Simulation summary

According to DFT-r2SCAN, an O atom (bonded to 2 In and 1 Ga; 2.08 Å from the defect) at an O vacancy with two H 3.5 and 4.1 Å away (charge 0; as two H on metals; the missing O was bonded to 1 In and 2 Ga; the metals nearest to the vacant site are Ga at 2.0 Å, In at 2.0 Å, Ga at 2.3 Å, In at 3.0 Å and In at 3.5 Å) in amorphous In-Ga-O with In:Ga = 1:2 (remark: such values missed their lab check; a learned potential made the glass) has a ¹⁷O NMR quadrupolar coupling parameter C_Q of 4.01 MHz and a quadrupolar asymmetry parameter η_Q of 0.60. At the DFT-r2SCAN level, an O atom (bonded to 2 In, 1 Ga and 1 Zn; 3.57 Å from the defect) at an O vacancy with two H 2.1 and 4.1 Å away (charge +2; as one H on metal and a hydroxyl; the missing O was bonded to 1 In and 2 Ga; the metals nearest to the vacant site are Ga at 2.4 Å, In at 2.5 Å, Ga at 2.6 Å, In at 3.2 Å and In at 3.3 Å) in amorphous In-Ga-Zn-O (In:Ga:Zn = 3:2:1) (remark: such values missed their lab check; a learned potential made the glass) shows a ¹⁷O NMR quadrupolar coupling parameter C_Q of 1.27 MHz and a quadrupolar asymmetry parameter η_Q of 0.60. According to HSE06 on r²SCAN geometries, an O atom (bonded to 3 In and 1 Zn; 3.52 Å from the defect) at interstitial H (charge -1; as a hydroxyl; nearest metals In at 2.4 Å, In at 2.7 Å, In at 2.8 Å, In at 2.8 Å and Zn at 3.2 Å) in amorphous In-Zn-O with In:Zn = 5:1 (remark: such values missed their lab check; a learned potential made the glass; it may ionize in a larger cell; metals trap two of the electrons, and in HSE06 such forms are almost never as stable as charge +1; includes a lasting rearrangement of the glass) has a ¹⁷O NMR quadrupolar coupling parameter C_Q of 2.85 MHz. At the DFT-r2SCAN level, an O atom (bonded to 1 Ga and 2 Zn at 1.84 to 1.99 Å) in amorphous Ga-Zn-O with Ga:Zn = 2:1 (no defects, quench #5) (remark: such values missed their lab check; a learned potential made the glass) shows a ¹⁷O NMR quadrupolar coupling parameter C_Q of 5.40 MHz and a quadrupolar asymmetry parameter η_Q of 0.42.